RPBE run on rhombohedral BaAl2RuO6 (R32) finished: density of states within about 0.2 eV of the Fermi energy = 0.321 states/eV per atom
PET-OMat-S (machine-learned potential) run on orthorhombic Fe2PtNi (Pmmm) (remark: without LO-TO splitting) finished: ω_max(Γ) = 242 cm^-1